Calculations on Ca2Nb2O7 (P21) with DFT-r2SCAN yield a per-axis rms displacement of Ca atoms from equilibrium at 298 K of 0.089 Å, a per-axis rms displacement of Nb atoms from equilibrium at 298 K of 0.062 Å and a per-axis rms displacement of O atoms from equilibrium at 298 K of 0.085 Å.